NiPtO3 (R3c, rhombohedral) was studied in r²SCAN+U, where its incompressibility equals 223 GPa.
Within r2SCAN meta-GGA, Pr4Ru3Rh12Hg9B8 (P6mm, hexagonal) (remark: 4f levels left out) is found to have a computed band gap E_g of 0.00 eV.
CsTi12Mo3C12O6 (P-62m, hexagonal) was studied in r2SCAN meta-GGA, where its net magnetic moment μ equals 0.00 Bohr magnetons per atom.
FeAsO4 (ferric arsenate) (P3121, trigonal) was studied in r²SCAN+rVV10, where its net magnetic moment μ equals 0.00 Bohr magnetons per atom.